r2SCAN meta-GGA gives NaCdPO₄ (Pnma) a minimum P–O interatomic distance of 1.53 Å, a minimum Cd–O interatomic distance of 2.23 Å and a minimum Na–O interatomic distance of 2.33 Å.
r2SCAN meta-GGA predicts that BaYAgS₃ (Cmcm) has a minimum Ag–S interatomic distance of 2.50 Å, a minimum Y–S interatomic distance of 2.79 Å and a minimum Ba–S interatomic distance of 3.12 Å.
r²SCAN+rVV10 predicts that ordered MgTe₀.₇₅S₀.₂₅ (Pmm2) has a minimum Mg–S interatomic distance of 2.47 Å and a minimum Mg–Te interatomic distance of 2.76 Å.
r²SCAN+rVV10 predicts that BaP (P-62m) has a minimum P–P interatomic distance of 2.23 Å and a minimum Ba–P interatomic distance of 3.19 Å.
r2SCAN meta-GGA gives Sr₃TiO₅ (I4/mcm) a minimum Ti–O interatomic distance of 1.80 Å and a minimum Sr–O interatomic distance of 2.45 Å.
r2SCAN meta-GGA gives Cu₂ScO₄ (C2/c) a minimum Cu–O interatomic distance of 1.82 Å and a minimum Sc–O interatomic distance of 2.20 Å.
r2SCAN meta-GGA gives Ca₃SnH₂ (Cmcm) a minimum Ca–H interatomic distance of 2.23 Å and a minimum Ca–Sn interatomic distance of 3.31 Å.
r2SCAN meta-GGA gives TaP (I41md) a minimum Ta–P interatomic distance of 2.52 Å.
r2SCAN meta-GGA predicts that TbS (Fm-3m) has a minimum Tb–S interatomic distance of 2.77 Å.
r²SCAN+U gives monoclinic Li₂MnO₃ a minimum Mn–O interatomic distance of 1.90 Å and a minimum Li–O interatomic distance of 2.00 Å.
r2SCAN meta-GGA gives KZn₄(BO₃)₃ (P2/c) a minimum B–O interatomic distance of 1.34 Å, a minimum Zn–O interatomic distance of 1.90 Å and a minimum K–O interatomic distance of 2.84 Å.
r2SCAN meta-GGA predicts that KLi₂BO₃ (Pnma) has a minimum B–O interatomic distance of 1.38 Å, a minimum Li–O interatomic distance of 1.86 Å and a minimum K–O interatomic distance of 2.62 Å.
r2SCAN meta-GGA predicts that LiNi₂P₂ (I4/mmm) has a minimum P–P interatomic distance of 2.16 Å, a minimum Ni–P interatomic distance of 2.22 Å and a minimum Li–P interatomic distance of 2.85 Å.
r2SCAN meta-GGA gives La₃MnAlS₇ (P6₃) a minimum Al–S interatomic distance of 2.22 Å, a minimum Mn–S interatomic distance of 2.56 Å and a minimum La–S interatomic distance of 2.87 Å.
r2SCAN meta-GGA gives Sm₄N₂S₃ (C2/m) a minimum Sm–N interatomic distance of 2.20 Å and a minimum Sm–S interatomic distance of 2.79 Å.
r2SCAN meta-GGA gives Y₃O₃S (R3̄) a minimum Y–O interatomic distance of 2.24 Å and a minimum Y–S interatomic distance of 2.85 Å.
r²SCAN+rVV10 predicts that KCeSe₄ (P4/nbm) has a minimum Se–Se interatomic distance of 2.40 Å, a minimum Ce–Se interatomic distance of 3.07 Å and a minimum K–Se interatomic distance of 3.41 Å.
r2SCAN meta-GGA gives Ba₃Nb₄O₁₂ (Im3̄m) a minimum Nb–O interatomic distance of 2.03 Å and a minimum Ba–O interatomic distance of 2.82 Å.
r²SCAN+U predicts that TiV₃O₈ (Cc) has a minimum V–O interatomic distance of 1.65 Å and a minimum Ti–O interatomic distance of 1.73 Å.
r2SCAN meta-GGA gives MgAlON (Pca2₁) a minimum Al–O interatomic distance of 1.85 Å, a minimum Al–N interatomic distance of 1.87 Å and a minimum Mg–O interatomic distance of 1.99 Å.
r²SCAN+U predicts that Ag₃MnF₇ (Cm) has a minimum Mn–F interatomic distance of 1.85 Å and a minimum Ag–F interatomic distance of 2.10 Å.
r2SCAN meta-GGA gives PbS (Pm-3m) a minimum Pb–S interatomic distance of 3.15 Å.
r2SCAN meta-GGA gives Sr2PbO4-type Cd₂SnO₄ a minimum Sn–O interatomic distance of 2.05 Å and a minimum Cd–O interatomic distance of 2.27 Å.
r2SCAN meta-GGA gives AgAlSeS (Cc) a minimum Al–S interatomic distance of 2.26 Å, a minimum Al–Se interatomic distance of 2.39 Å and a minimum Ag–S interatomic distance of 2.55 Å.
r²SCAN+rVV10 predicts that BaBAsS₄ (Pnma) has a minimum B–S interatomic distance of 1.77 Å, a minimum As–S interatomic distance of 2.21 Å and a minimum Ba–S interatomic distance of 3.15 Å.
r2SCAN meta-GGA gives Ba2As2O5 (P21/c) a minimum As–O interatomic distance of 1.75 Å and a minimum Ba–O interatomic distance of 2.66 Å.
r2SCAN meta-GGA gives BaEu₂PdO₅ (P4/mbm) a minimum Pd–O interatomic distance of 1.99 Å, a minimum Eu–O interatomic distance of 2.27 Å and a minimum Ba–O interatomic distance of 2.95 Å.
r2SCAN meta-GGA gives HfCoAs (Pnma) a minimum Co–As interatomic distance of 2.37 Å and a minimum Hf–As interatomic distance of 2.70 Å.
r2SCAN meta-GGA gives CaAl9ZrO15(BO3) (P63/m) a minimum B–O interatomic distance of 1.37 Å, a minimum Al–O interatomic distance of 1.82 Å, a minimum Zr–O interatomic distance of 2.13 Å and a minimum Ca–O interatomic distance of 2.40 Å.
r2SCAN meta-GGA gives Na₂La₂Ti₃O₁₀ (I4/mmm) a minimum Ti–O interatomic distance of 1.73 Å, a minimum Na–O interatomic distance of 2.27 Å and a minimum La–O interatomic distance of 2.55 Å.
r2SCAN meta-GGA gives BaMgSiO₄ (P6₃) a minimum Si–O interatomic distance of 1.63 Å, a minimum Mg–O interatomic distance of 1.92 Å and a minimum Ba–O interatomic distance of 2.71 Å.
r2SCAN meta-GGA gives Li₂SrSiO₄ (P3₁21) a minimum Si–O interatomic distance of 1.64 Å, a minimum Li–O interatomic distance of 1.94 Å and a minimum Sr–O interatomic distance of 2.55 Å.